{"compound": "C9H7BN10", "space_group": "P-1, no. 2", "method": "r2SCAN+rVV10", "energy separation ΔE to the next valence band [eV]": 0.01}
{"compound": "NbTaLi2O4", "space_group": "P-6m2, no. 187", "method": "r2SCAN", "energy separation ΔE to the next valence band [eV]": 0.29}
{"compound": "KSeO2F", "space_group": "P21/m", "method": "r2SCAN", "energy separation ΔE to the next valence band [eV]": 0.00}
{"compound": "C16H17ClO", "space_group": "P-1", "method": "r2SCAN+rVV10", "energy separation ΔE to the next valence band [eV]": 0.01}
{"compound": "CeLi2Cl6", "space_group": "P-31c, no. 163", "method": "r2SCAN+rVV10", "energy separation ΔE to the next valence band [eV]": 0.00}
{"compound": "CuYOTe", "space_group": "P4/nmm, no. 129", "method": "r2SCAN", "energy separation ΔE to the next valence band [eV]": 0.00}
{"compound": "BeNaKCl4", "space_group": "P21/m, no. 11", "method": "r2SCAN+rVV10", "energy separation ΔE to the next valence band [eV]": 0.13}
{"compound": "NaB13C2", "space_group": "Imma, no. 74", "method": "r2SCAN", "energy separation ΔE to the next valence band [eV]": 0.34}